We ran PBEsol on RbBaSrTlI6 (R3, #146) and found that its electron band mass is 1.06 m_e.
We ran LDA on TiPdPb (F-43m, #216) and found that its electron band mass is 0.85 m_e.
When Li3Ag2AuF6 (C2/m) is calculated with r2SCAN, the electron band mass is 1.20 m_e.
We ran r2SCAN on CaInFeF6 (P3m1, #156) (remark: doubtful) and found that its electron band mass is 6.99 m_e.
We ran r2SCAN+D3(BJ)-ATM on Bi3AsS3Te3 (Pm, #6) and found that its electron band mass is 0.35 m_e.
When KLiMg3O4 (Cm, #8) is calculated with HISS, the electron band mass is 0.43 m_e.
We ran r2SCAN+D3(BJ) on LuAuSTe (R-3m) (remark: doubtful: the gap is so narrow that the bands may be inverted) and found that its electron band mass is 0.04 m_e.
When Sr3ZnN2O (P4/mmm, #123) is calculated with TM (remark: doubtful), the electron band mass is 1.56 m_e.
When LiIrTe2 (P-3m1) is calculated with HSE06, the electron band mass is 0.48 m_e.
When CaMg2CdO4 (Cmmm, #65) is calculated with r2SCAN+D3(BJ)-ATM, the electron band mass is 0.32 m_e.
We ran r2SCAN on ordered Mg0.5Hg0.5S (R-3m, #166) and found that its electron band mass is 0.29 m_e.
We ran HISS on Cs4Au4Se2TeS (Imm2) and found that its electron band mass is 0.41 m_e.
We ran WC on ordered InSi0.5Ge0.5O3 (P31m, #157) and found that its electron band mass is 0.27 m_e.
When KYIn2I6 (R3, #146) is calculated with PBEsol (remark: doubtful: two programs disagree under PBEsol), the electron band mass is 1.57 m_e.
When KYPo2 (P6_3/mmc, #194) is calculated with r2SCAN, the electron band mass is 0.51 m_e.
When ordered Sr2TeBr0.5Cl1.5 (Cm, #8) is calculated with HSE06+D3(BJ) (remark: doubtful), the electron band mass is 0.48 m_e.
When MgIn2GeO6 (R3, #146) is calculated with TASK, the electron band mass is 0.30 m_e.
We ran HISS+SOC on CaGeSeO6 (P312, #149) and found that its electron band mass is 0.57 m_e.
We ran MGGAC on CaMg2P2 (P-3m1, #164) and found that its electron band mass is 0.44 m_e.
When CsMgCuSe2 (Cmme, #67) is calculated with HSE06, the electron band mass is 0.39 m_e.
When MgCdO2 (R3m) is calculated with HSE06, the electron band mass is 0.28 m_e.
We ran HSE06+D3(BJ) on I4BrCl (P1) (remark: doubtful) and found that its electron band mass is 1.34 m_e.
We ran r2SCAN on Cu2CdSnS2Te2 (C2, #5) (remark: doubtful: the gap is so narrow that the bands may be inverted) and found that its electron band mass is 0.06 m_e.
We ran r2SCAN+rVV10 on HfZr2Ru3Fe3Si3 (Imm2, #44) (remark: doubtful) and found that its electron band mass is 0.74 m_e.